Calculated properties

GGA-PBE predicts that a neutral Mn vacancy in MnO (R-3m) (28-atom cell, Mn-rich) has an E_f of -0.02 eV.
LAK gives the (010) face of demicheleite-(I) (BiSI) (film thickness 8.4 Å) (remark: doubtful: it includes the strain energy of another functional's geometry) a surface energy per unit area of 0.24 J/m².
GGA-PBEsol gives Cu2As (P4/nmm) a mean density of states in a window of roughly ±0.4 eV centred on E_F of 0.302 states/eV per atom.
DFT-LDA gives the (010) Nb2TaCN2 surface (#71) (film thickness 8.8 Å) a surface energy per unit area of 1.64 J/m².
DFT-LDA gives the (11-20) Hg3S2Te surface (#156) (film thickness 6.4 Å) an ionization potential (IP) of 5.44 eV.
rev-vdW-DF2 gives PtPBr (P3m1) (remark: doubtful: the average over energy may be far from the value at the Fermi level itself, and can even change the other way) a mean density of states in a window of roughly ±0.4 eV centred on E_F of 0.127 states/eV per atom.
GGA-PBEsol predicts that a (100)-oriented film of AlMnY (thickness: approx. 10 Å, indexing: ordered cell, substitution: Ga for outermost Al) has a vacuum work function of 3.66 eV.
GGA-PBE predicts that a (110) film of Na2HgO2 (about 7 Å thick, with Cu for the outermost Hg) has a total magnetic moment per atom of 0.13 μB per atom.
GGA-PBE gives KLaTi2O6 (I-42m) a theoretical E_gap of 1.91 eV.
GGA-PBE gives Al3GaB2N6 (#8) a mean nearest-neighbour (NN) distance of aluminum for a coordination number of 4 of 1.887 Å.
PET-OMat-S (machine-learned potential) predicts that the (001) Mo2W surface (#69) (film thickness 13.3 Å) has a surface energy per unit area of 2.80 J/m².
r2SCAN meta-GGA predicts that N substituting for O (site 2 of 8) in HfTi3O8 (Cm) (4.17% N) has a total spin moment per cell of 1 μ_B and a largest atomic spin magnetic moment of 0.556 μ_B.